slab of Si$_{0.5}$Ge$_{0.5}$(100) with OH and H bonded to the Si and Ge atoms of each dimer, respectively, on alternating sides of the row, etch step (*Ge)2(*GeH)Si(OH) + HF(g) + H2O(g) → (*Ge)2SiF(OH) + *GeH2 + H2O(g) (HF breaking the Si-Ge dimer bond, with H2O as the proton's relay), reacting Si: initial d(Si-O) = 1.66 Å, d(Si-Ge) = 2.39, 2.39, 2.46 Å, 2.46 Å bond broken, 1.22 nm² supercell
functional: transition-state theory on HSE06-D3(BJ)//r2SCAN+rVV10 with a ωB97M-V cluster correction
remark: r2SCAN+rVV10 missed its lab check on barriers; one random arrangement of the alloy
log10 of the rate constant of crossing the barrier in s⁻¹ (from the adsorbed state, 25 °C): -5.5
log10 of the rate constant of crossing the barrier in s⁻¹ (from the adsorbed state, 250 °C): 1.3
log10 of the rate constant of crossing the barrier in s⁻¹ (from the adsorbed state, 600 °C): 4.7

α-cristobalite SiO2(101) with 4.9 single silanols per nm², reaction O-Co(MeCp)* + H2O → O-Co(OH)* + MeCpH (co-reactant's ligand exchange; following O-H* + Co(MeCp)2 → O-Co(MeCp)* + MeCpH; the grafted Co is bonded to one O and one OH of the surface), 1.63 nm² cell
functional: transition-state theory on ωB97M-V//r2SCAN+rVV10
remark: r2SCAN+rVV10 missed its lab check on barriers; a higher saddle may lie on the way; a spin crossing wasn't calculated; the products lie above the transition state; the reference surface relaxed to a lower form
log10 of the rate constant of crossing the barrier in s⁻¹ (from the adsorbed state, 300 °C): 4.6
log10 of the rate constant of crossing the barrier in s⁻¹ (from the adsorbed state, 400 °C): 5.8

half-SH, half-H terminated Ge(100)-(2×1) surface (one of each per dimer, every SH on the same side of the row), etch step (*Ge)2(*GeH)Ge(SH) + HF(g) + H2O(g) → (*Ge)(*GeH)GeF(SH) + *GeH + H2O(g) (HF breaking the Ge-Ge back bond, with H2O as the proton's relay), at the site Ge, initially S at 2.26 Å and Ge at 2.45, 2.46, 2.50 Å, surface cell of 1.28 nm²
functional: transition-state theory on HSE06-D3(BJ)//r2SCAN+rVV10
remark: r2SCAN+rVV10 missed its lab check on barriers
log10 of the rate constant of crossing the barrier in s⁻¹ (from the adsorbed state, 25 °C): -23.7
log10 of the rate constant of crossing the barrier in s⁻¹ (from the adsorbed state, 250 °C): -8.7
log10 of the rate constant of crossing the barrier in s⁻¹ (from the adsorbed state, 600 °C): -0.7

bare Rh(111) facet, reaction TaCl5 → TaCl4* + Cl* (dissociative adsorption), 0.99 nm² slab cell
functional: transition-state theory on r2SCAN+rVV10
remark: this method missed its lab check on barriers; r2SCAN+rVV10's magnetism here may be an artefact
log10 of the rate constant of crossing the barrier in s⁻¹ (from the adsorbed state, 100 °C): 11.2
log10 of the rate constant of crossing the barrier in s⁻¹ (from the adsorbed state, 200 °C): 11.4
log10 of the rate constant of crossing the barrier in s⁻¹ (from the adsorbed state, 300 °C): 11.5
log10 of the rate constant of crossing the barrier in s⁻¹ (from the adsorbed state, 400 °C): 11.6